Calculations on Ta₂Ni₅ (112) in Ibam (no spin) with r²SCAN yield a work function of 4.60 eV.
With r²SCAN, we obtain for SrRu₃O₉ (010) in P2₁/m a work function of 5.13 eV.
With LDA, we obtain for MgTa₂N₃ (213̄0) in P6₃/mcm a work function of 3.68 eV.
Calculations on Dy₅Hg₂Sn (100) in I4/mcm with r²SCAN yield a work function of 3.30 eV.
With r²SCAN, we obtain for Fe₃Al₂Si (101̄2) in P3̄m1 a work function of 4.40 eV.
Calculations on the (011) surface of ZrAu3 in Pmmn with r²SCAN yield a work function of 4.90 eV.
With r2SCAN+rVV10, we obtain for the (12-32) surface of Ca4IrO6 in R-3c a work function of 3.17 eV.
Calculations on Ca₃Ag₃Ga₈ (112) in Immm with r²SCAN yield a work function of 3.64 eV.
With r²SCAN, we obtain for MgAg₇Zn₄ (010) in Cmmm a work function of 4.55 eV.
Calculations on the (10-12) surface of GdHf2N3 in P-3m1 with r²SCAN yield a work function of 1.84 eV.
With r²SCAN, we obtain for LiIr₄Al₃ (116) in I4/mmm a work function of 4.52 eV.
With r²SCAN, we obtain for Sc₄Sb₃Te (201) in Cmmm a work function of 3.83 eV.
With r²SCAN, we obtain for face-centered cubic Au (111) a work function of 5.21 eV. Experimentally, it has a work function of 5.3 eV (single crystal, (111) face).
With GGA-PBEsol, we obtain for half-Heusler ZrRuSb (100) a work function of 3.78 eV.
Calculations on Ca₂Pt₈P (0001) in P6̄m2 with r²SCAN yield a work function of 3.78 eV.
Calculations on TmNiSb (100) in F4̄3m (no spin) with r²SCAN yield a work function of 3.38 eV.
With r²SCAN, we obtain for Ta₅W (101) in C2/m a work function of 4.86 eV.
With r²SCAN, we obtain for Mg₂Au₃ (211) in I4/mmm a work function of 4.02 eV.
With r²SCAN, we obtain for Er₂Rh₃Ga₅ (011) in Ibam a work function of 4.12 eV.
With r²SCAN, we obtain for SmRh₃Si₂ (303̄1) in P6/mmm a work function of 4.13 eV.
With r²SCAN, we obtain for Th₅AsSe₄ (105) in Immm a work function of 2.69 eV.
With r²SCAN, we obtain for MnCoAl₂ (112) in I4/mmm a work function of 4.62 eV.
With r2SCAN+rVV10, we obtain for Hf₃CuO (001) in Cmcm a work function of 3.28 eV.
With r²SCAN, we obtain for Hf₃CN₂ (103) in Immm a work function of 2.39 eV.
Calculations on the (101̄0) facet of niggliite (PtSn) with RPBE yield a work function of 4.19 eV.
Calculations on KPd₅Sb₃ (010) in Cmcm with r²SCAN yield a work function of 4.01 eV.
Calculations on CuNi₂O₄ (310) in Fd3̄m with r²SCAN yield a work function of 5.73 eV.
Calculations on ScPd₄Au₄ (110) in I4/mmm with r²SCAN yield a work function of 4.90 eV.
Calculations on IrAl₂ (101) in Pnma with r²SCAN yield a work function of 4.10 eV.
With GGA-PBEsol, we obtain for MnP-type PdGe (011) in Pnma a work function of 4.62 eV.
Calculations on TiTaSi (130) in Fddd with r²SCAN yield a work function of 4.42 eV.
Calculations on Zr₄Cu₂In₅ (101̄) in P2/m with r²SCAN yield a work function of 4.47 eV.